Computed values

optB88-vdW//rev-vdW-DF2 run on net reaction Mo(PF₃)₆(gas) + 18 CH₃CH(CH₃)OH(gas) → Mo(solid) + 18 CH₃C(CH₃)O(gas) + 6 PH₃(gas) + 18 HF(gas) (remark: this method missed its lab check, putting depositions too far uphill) finished: reaction free energy ΔG(T = 300 °C, p_i = 1 bar for each gas) = -0.32 eV
B2GP-PLYP-D3(BJ)//ωB97X-D3(BJ) run on gas-phase dissociation MnCp(CO)2(NH3) → MnCp(CO)2 + NH3 (remark: not checked against measurements; the double hybrid and the other functionals disagree; a ground state's spin is unsure; spin-contaminated) finished: BDE(0 K) = 1.81 eV
HSE06 on r2SCAN geometries run on a-In–Ga–Zn–O with cation ratio In:Ga:Zn = 10:1:1, In atom (bonded to 5 O; 3.09 Å from the defect) at interstitial H (charge -1; as H on metal; nearest metals In at 1.9 Å, In at 2.2 Å, Ga at 2.9 Å, Zn at 2.9 Å and In at 3.1 Å) (remark: such values missed their lab check, which had only other elements; a learned potential made the glass; usually not the lowest form at this charge) finished: QCC C_Q for In-115 = 245 MHz
PBEsol on HSE06 geometries run on SiO₂ with an underlying Si₃N₄ layer, Si dangling bond (backed by two N and one O) with added O (charge -1; 0.1 Å into the amorphous Si3N4 from the interface; nearest its centre are O at 0.8 Å, Si at 0.8 Å and O at 2.0 Å) in a stack (remark: atoms' shifts narrowly missed their lab check; one small model of the interface; a lower structure may be missing) finished: defect-induced Si 2p BE shift in the initial-state approximation (one atom, 2.8 Å from the defect center) = -0.07 eV, defect-induced O 1s BE shift in the initial-state approximation (one atom, 2.9 Å from the defect center) = -0.21 eV, change in Si 2p binding energy on introducing the defect (initial-state model, single atom, lower in value of 2 kinds of site 3.0 Å from the defect centre) = -0.13 eV, initial-state Si 2p core-electron binding energy shift (ΔCEBE) induced by the defect on one atom lying 3.0 Å from its centre, the higher in value of 2 classes at that radius = -0.05 eV, change in O 1s binding energy on introducing the defect (initial-state model, single atom, lower in value of 2 kinds of site 3.1 Å from the defect centre) = -0.36 eV, initial-state O 1s core-electron binding energy shift (ΔCEBE) induced by the defect on one atom lying 3.1 Å from its centre, the higher in value of 2 classes at that radius = -0.14 eV
RPBE on rescaled r2SCAN geometries run on PtAl2 in Fm-3m, free-standing 3.15 nm thick (100) film, 21 atomic layers, both faces Al-terminated, 300 K, current along [011] (remark: not checked against measurements) finished: Sharvin conductance per width G_Sh/W at a Fermi-level offset of -0.2 eV = 32.3 G₀/nm, Sharvin conductance per width G_Sh/W at a Fermi-level offset of -0.1 eV = 31.6 G₀/nm, Sharvin conductance per width G_Sh/W at a Fermi-level offset of +0.1 eV = 30.9 G₀/nm, Sharvin conductance per width G_Sh/W at a Fermi-level offset of +0.2 eV = 31.7 G₀/nm
HSE06 on r2SCAN geometries run on amorphous ternary oxide containing gallium and zinc in a mole ratio of 1 to 2, Zn atom (with a share of the trapped electrons; neighbours O at 1.90, 1.97 and 2.20 Å; nearest metal Zn at 2.37 Å; 2.38 Å from the defect) at interstitial H (charge -1; as a hydroxyl; nearest metals Zn at 2.4 Å, Zn at 2.4 Å, Ga at 2.5 Å, Zn at 2.9 Å and Zn at 3.1 Å) (remark: such values missed their lab check; a learned potential made the glass; metals trap two of the electrons, and in HSE06 such forms are almost never as stable as charge +1; includes a lasting rearrangement of the glass) finished: C_Q (e²qQ/h) of ⁶⁷Zn = 25.3 MHz, asymmetry η_Q of the quadrupole coupling tensor = 0.84
PBEsol on rescaled r2SCAN geometries run on Os₂Al₃ in I4/mmm, free-standing 0.99 nm diameter [110] nanowire, 25 atoms/cell, cell formula Al₁₅Os₁₀ (remark: not checked against measurements; partly reconstructed from the ideal cut) finished: per-atom excess energy E_exc vs. bulk (0 K) = 0.919 eV per atom, surface excess energy based on nominal area at 0 K = 2.68 J m⁻²
rev-vdW-DF2//r2SCAN+rVV10 run on otherwise H-covered Si(111), reaction AsH2C(CH3)3(g) → AsHC(CH3)3* + H* (dissociative adsorption) at two neighbouring top atoms (bare Si and bare Si), 1.15 nm² cell (remark: r2SCAN+rVV10 missed its lab check on barriers) finished: ΔE‡ (from the adsorbed state) = 0.05 eV, transition-state energy relative to the separated reactants = -1.22 eV, reverse reaction barrier = 1.50 eV
DFT-PBEsol run on NiAl in Pm3̄m, [210] tensile deformation with full transverse and shear relaxation (remark: past the first instability in r2SCAN) finished: true tensile stress at 30% strain = 22.3 GPa, true tensile stress at 32.5% strain = 23.4 GPa, true tensile stress at 35% strain = 24.2 GPa, true tensile stress at 37.5% strain = 24.4 GPa, true tensile stress at 40% strain = 24.5 GPa, true tensile stress at 42.5% strain = 24.1 GPa
LAK on r2SCAN geometries run on amorphous ternary oxide containing indium and zinc in a mole ratio of 1 to 1, O atom (bonded to 2 In and 1 Zn; to 3 In and 1 Zn without the defect; 1.62 Å from the defect) at an O vacancy holding two H (charge +2; as one H on metal and a hydroxyl; the missing O was bonded to 2 In and 2 Zn; nearest metals Zn at 1.9 Å, In at 2.1 Å, Zn at 2.6 Å, In at 3.0 Å and In at 3.6 Å) (remark: such values missed their lab check; a learned potential made the glass) finished: ¹⁷O C_Q = 2.70 MHz
DFT-r2SCAN run on amorphous ternary oxide containing gallium and zinc in a mole ratio of 5 to 1, H atom (neighbours Ga at 1.62 Å (which has 3 O), Zn at 1.79 Å (3 O); nearest O at 2.56 and 2.64 Å) at an O vacancy with one H 2.2 Å away (charge -1; as H on metal; the missing O was bonded to 2 Ga and 1 Zn; the metals nearest to the vacant site are Ga at 1.6 Å, Ga at 1.7 Å, Zn at 2.4 Å, Ga at 3.0 Å and Ga at 3.1 Å) (remark: such values missed their lab check, which had only other elements; a learned potential made the glass; metals trap two of the electrons) finished: ²H quadrupolar coupling constant (C_Q) = 0.083 MHz, asymmetry η_Q of the quadrupole coupling tensor = 0.10
PBEsol on HSE06 geometries run on zinc-blende GaAs in F-43m, Si on As's site next to a vacancy of Ga, charge -1, spin 1/2, about Cs symmetry, nucleus: As with 3 Ga at 2.42 to 2.46 Å, 3.74 Å from the atom with the most spin, mean of 2 alike (remark: this charge is never the stable one; not a gapped ground state in this method) finished: ⁷⁵As NQCC = -28.4 MHz, Voronoi atomic spin population ρ = 0.055 electrons
RPBE on rescaled r2SCAN geometries run on NiSi in Pnma, C trapped at a vacancy of Si (remark: not checked against measurements) finished: log10 of the vacancy-to-host-atom ratio at which half of the carbon is trapped at 100 °C = -18.0, log10 of the vacancy-to-host-atom ratio at which half of the carbon is trapped at 400 °C = -10.2, log10 of the vacancy-to-host-atom ratio at which half of the carbon is trapped at 800 °C = -6.6
DFT-PBEsol run on Pca2₁ ZrO₂ with Ba on 6.25% and Nb on 12.5% of the cation sites, zero pressure, single Zr₂₆Nb₄Ba₂O₆₄ SQS realization, lowest switching path found with all atoms free to move independently, 32 f.u. (remark: not checked against measurements) finished: polarization reversal barrier = 5.5 meV per formula unit
HISS run on HfZrO₄ in Pc, Hf vacancy (V_Hf), spin magnetic moments of 1 and 0 μB in charge states -3 and -4, respectively (remark: one charge is never the lowest (negative U); the host also self-traps holes; from an extrapolated curve; such barriers missed their lab check, and real ones can be far lower) finished: classical activation energy for hole capture at charge -4, from the CC diagram = 0.06 eV
DFT-r2SCAN run on diamond (C), defect pair of Sn at a substitutional site and B at a substitutional site (Sn_C–B_C), lowest-energy configuration for each charge state finished: relaxation volume ΔV_rel of the 0 charge state = 17.8 Å^3, biaxial strain coefficient of the formation energy, (001) plane, tensile strain positive, charge state q = 0 = -897 meV/%, rate of change of the formation energy with uniaxial-stress tensile strain along [110], q = 0, lowest value over orientations = -486 meV/%, dE_f/dε for uniaxial stress ∥ [110] (ε > 0 in tension, q = 0, max. over orientations) = -399 meV/%